First-principles data

As2SrZn2 (P-3m1, No. 164)
functional: ensemble Monte Carlo (on r2SCAN's valleys corrected by HSE06)
remark: with couplings borrowed from higher states
electron drift velocity vd at E = 20 kV/cm: 1.037 10⁷ cm/s